Computed values

Task: estimate the r2SCAN shifted to the HSE06 gap result for CoCrS3 in P21/m.
Answer: n(0) 3.64, high-frequency relative permittivity 13.2, n(589 nm) 4.61, long-wavelength refractive-index anisotropy 0.245, optical birefringence at 589 nm 0.977 and direct absorption edge (α = 1 μm⁻¹) 1.37 eV